DFT results

Within DFT-LDA, the point defect P_O (site 2 of 3) in GeO₂ in No. 40 (1 in 24) is found to have a calculated HOMO-LUMO gap of 0.962 eV.
The point defect Na_In in InVO₄ in No. 63 (1 in 6) was studied in DD-r²SCANH, where its calculated HOMO-LUMO gap equals 3.295 eV, its net spin magnetization integrated over the cell equals 2 Bohr magnetons and its largest on-site spin moment equals 0.588 Bohr magnetons.
The point defect Pd_S in SO₃ in No. 14 (1 in 8) was studied in DD-r²SCANH, where its calculated HOMO-LUMO gap equals 4.453 eV.
Within DFT-LDA, Cl substituting for N in wurtzite GaN in P63mc (25% Cl) is found to have a calculated HOMO-LUMO gap of 0.000 eV.
The point defect Ru_In (site 1 of 4) in In₂AlP₂As in No. 156 (1 in 16) was studied in HISS, where its calculated HOMO-LUMO gap equals 0.000 eV.
Within HSE, the neutral point defect V_Cd in Cd₂SnO₄ in No. 12 (28-atom cell) is found to have a calculated HOMO-LUMO gap of 0.343 eV, a net spin magnetization integrated over the cell of 2 Bohr magnetons and a largest on-site spin moment of 0.630 Bohr magnetons.
Within rVV10, the neutral point defect Te_Sb (site 2 of 5) in ScSb₅Se₃Te₆ in No. 1 (30-atom cell) is found to have a calculated HOMO-LUMO gap of 0.000 eV.
The neutral point defect Y_Na in NaYCoWO₆ in No. 4 (40-atom cell) was studied in r²SCAN+rVV10 (remark: doubtful), where its calculated HOMO-LUMO gap equals 0.000 eV.
The point defect Pt_Cu in stannite-type Cu₂ZnSnSe₄ (1 in 10) was studied in HSE, where its calculated HOMO-LUMO gap equals 0.000 eV.
Within DD-r²SCANH, the neutral point defect V_Zn in Zn₂CrAl₃O₈ in No. 166 (28-atom cell) is found to have a calculated HOMO-LUMO gap of 1.879 eV, a net spin magnetization integrated over the cell of 4 Bohr magnetons and a largest on-site spin moment of 2.004 Bohr magnetons.
Within GGA-PBEsol, Pb₃S₂Se in No. 8 is found to have a calculated HOMO-LUMO gap of 0.053 eV.
kesterite Cu₂ZnGeTe₄ was studied in revPBE0, where its calculated HOMO-LUMO gap equals 1.365 eV.
Sn2Si2Ge3 in Cm was studied in GGA-PBEsol, where its calculated HOMO-LUMO gap equals 0.000 eV.
Within HSE, the point defect Au_Pb (site 1 of 2) in Pb₃SnSe₄ in No. 65 (1 in 12) is found to have a calculated HOMO-LUMO gap of 0.000 eV.
Within r²SCAN+D3(BJ), the neutral point defect V_S (site 3 of 4) in TiSnS₂Se₂ in No. 156 (48-atom cell) is found to have a calculated HOMO-LUMO gap of 0.000 eV.
Within MN15, the point defect Si_O in AgNCO in No. 63 (8.33% Si) is found to have a calculated HOMO-LUMO gap of 2.632 eV, a net spin magnetization integrated over the cell of 2 Bohr magnetons and a largest on-site spin moment of 0.418 Bohr magnetons.
Within HSE, the point defect P_S (site 1 of 3) in wurtz-stannite Ag₂CdGeS₄ (1 in 16) is found to have a calculated HOMO-LUMO gap of 0.941 eV, a net spin magnetization integrated over the cell of 1 Bohr magnetons and a largest on-site spin moment of 0.274 Bohr magnetons.
Within GGA-PBEsol, the point defect In_Zn (next to 4 Te) in HgZnSeTe in No. 115 (1 in 8) is found to have a calculated HOMO-LUMO gap of 0.000 eV.
Within HSE, the point defect In_Ge (site 1 of 2) in SnGe₂Si₁₃ in No. 111 (1 in 4) is found to have a calculated HOMO-LUMO gap of 0.000 eV and a largest on-site spin moment of 0.105 Bohr magnetons.
Within evGW@r²SCAN, the neutral point defect Srᵢ in Sr₂SnO₄ in No. 55 (28-atom cell) is found to have a calculated HOMO-LUMO gap of 1.634 eV.
Pd substituting for Ca in rock-salt CaO in Fm-3m (1 in 16) was studied in DD-r²SCANH, where its calculated HOMO-LUMO gap equals 4.541 eV, its net spin magnetization integrated over the cell equals 2 Bohr magnetons and its largest on-site spin moment equals 1.430 Bohr magnetons.
The point defect N_O in a sheet of Pb₂CdO₂I₂ (1 in 10) was studied in HISS, where its calculated HOMO-LUMO gap equals 1.831 eV, its net spin magnetization integrated over the cell equals 1 Bohr magnetons and its largest on-site spin moment equals 0.658 Bohr magnetons.
Within TASK, the neutral point defect Asᵢ in CrAsSe in No. 29 (24-atom cell) is found to have a calculated HOMO-LUMO gap of 0.000 eV.
Within vdW-DF3-opt2, Ge₇S₃SeTe₃ in No. 1 is found to have a calculated HOMO-LUMO gap of 0.021 eV.
The point defect Bi_Te in AgHg₂InTe₄ in No. 121 (1 in 16) was studied in HSE (remark: doubtful: the moment doesn't fit the electron count, so bands are partly filled on this k-mesh), where its calculated HOMO-LUMO gap equals 0.000 eV, its net spin magnetization integrated over the cell equals 0.753 Bohr magnetons and its largest on-site spin moment equals 0.164 Bohr magnetons.
Within HSE, the neutral point defect Teᵢ in BaFeTeO₆ in No. 149 (27-atom cell) is found to have a calculated HOMO-LUMO gap of 0.000 eV, a net spin magnetization integrated over the cell of 14 Bohr magnetons and a largest on-site spin moment of 4.165 Bohr magnetons.
Within GGA-PBEsol, the point defect Bi_Pb (site 1 of 2) in Mg₂Pb₃S₅ in No. 12 (1 in 12) (remark: doubtful: the moment doesn't fit the electron count, so bands are partly filled on this k-mesh) is found to have a calculated HOMO-LUMO gap of 0.000 eV.
Within GGA-PBEsol, the neutral point defect S_As in keutschite (AgCu₂AsS₄) (40-atom cell) (remark: doubtful: the moment doesn't fit the electron count, so bands are partly filled on this k-mesh) is found to have a calculated HOMO-LUMO gap of 0.000 eV.
Within vdW-DF2, CdHg3Se4 in Pmn21 is found to have a calculated HOMO-LUMO gap of 0.000 eV.
The neutral point defect Ca_Ba in BaCaAu₂As₂ in No. 164 (24-atom cell) was studied in HISS+SOC, where its calculated HOMO-LUMO gap equals 0.000 eV.
Within TM, the point defect S_Te in Hg₂SeTe in No. 122 (1 in 8) is found to have a calculated HOMO-LUMO gap of 0.000 eV.
Within HSE12s, the point defect Si_N (6-fold site) in YZn₃N₃ in No. 194 (16.7% Si) is found to have a calculated HOMO-LUMO gap of 0.000 eV.